We ran binary-encounter-Bethe (BEB) theory on G0W0 levels//ωB97X-D3(BJ) on gaseous RuO3F2 (name: difluorotrioxoruthenium) (remark: not checked against measurements; spin-contaminated) and found that its total electron-impact ionization cross section at 15 eV is 0.219 Å², its total electron-impact ionization cross section at 20 eV is 1.94 Å², its total electron-impact ionization cross section at 30 eV is 5.25 Å², its total electron-impact ionization cross section at 50 eV is 8.78 Å², its total electron-impact ionization cross section at 70 eV is 10.2 Å² and its total electron-impact ionization cross section at 100 eV is 10.8 Å². We ran binary-encounter-Bethe (BEB) theory on G0W0 levels//ωB97X-D3(BJ) on gaseous GeO2 (name: germanium dioxide) (remark: not checked against measurements) and found that its total electron-impact ionization cross section at 15 eV is 0.566 Å², its total electron-impact ionization cross section at 20 eV is 1.91 Å², its total electron-impact ionization cross section at 30 eV is 3.79 Å², its total electron-impact ionization cross section at 50 eV is 5.53 Å², its total electron-impact ionization cross section at 70 eV is 6.05 Å² and its total electron-impact ionization cross section at 100 eV is 6.07 Å². We ran binary-encounter-Bethe (BEB) theory on G0W0 levels//ωB97X-D3(BJ) on gaseous ClO3 (name: chlorine trioxide) (remark: not checked against measurements) and found that its total electron-impact ionization cross section at 15 eV is 0.245 Å², its total electron-impact ionization cross section at 20 eV is 1.30 Å², its total electron-impact ionization cross section at 30 eV is 3.44 Å², its total electron-impact ionization cross section at 50 eV is 5.70 Å², its total electron-impact ionization cross section at 70 eV is 6.57 Å² and its total electron-impact ionization cross section at 100 eV is 6.86 Å². When gaseous IrF6 (name: iridium hexafluoride) is calculated with binary-encounter-Bethe (BEB) theory on G0W0 levels//ωB97X-D3(BJ) (remark: not checked against measurements), the total electron-impact ionization cross section at 15 eV is 0.0522 Å², the total electron-impact ionization cross section at 20 eV is 1.36 Å², the total electron-impact ionization cross section at 30 eV is 4.91 Å², the total electron-impact ionization cross section at 50 eV is 8.85 Å², the total electron-impact ionization cross section at 70 eV is 10.6 Å² and the total electron-impact ionization cross section at 100 eV is 11.5 Å². We ran binary-encounter-Bethe (BEB) theory on G0W0 levels//ωB97X-D3(BJ) on gaseous TiF2Cl2 (name: dichlorodifluorotitanium) (remark: not checked against measurements) and found that its total electron-impact ionization cross section at 15 eV is 0.832 Å², its total electron-impact ionization cross section at 20 eV is 3.37 Å², its total electron-impact ionization cross section at 30 eV is 7.19 Å², its total electron-impact ionization cross section at 50 eV is 10.6 Å², its total electron-impact ionization cross section at 70 eV is 11.6 Å² and its total electron-impact ionization cross section at 100 eV is 11.6 Å².